Calculated properties

| compound | space group | case | functional | mean nearest-neighbour (NN) distance of sodium for a coordination number of 6 [Å] | mean nearest-neighbour (NN) distance of lithium for a coordination number of 6 [Å] |
|---|---|---|---|---|---|
| NaLiTiCrSe4 | P2, No. 3 | SL with (m, n) = (2, 2) | DFT (r2SCAN) | 2.873 | 2.827 |